crystal  system  method  remark  signed vertical distance of Cl above the clean slab's top atoms [angstrom]  nearest-neighbor Cl–Ru distance [angstrom]  nearest-neighbor Cl–Al distance [angstrom]  Bader net atomic charge Q(Cl) [e]
subsurface interstitial Cl under the Al/Ru-terminated RuAl(110) surface  1.3 Cl atoms/nm², most stable site 2.15 to 4.3 Å deep  rev-vdW-DF2  metastable, as a structure with a displaced host atom lies lower  -3.20  2.18  2.19  -0.99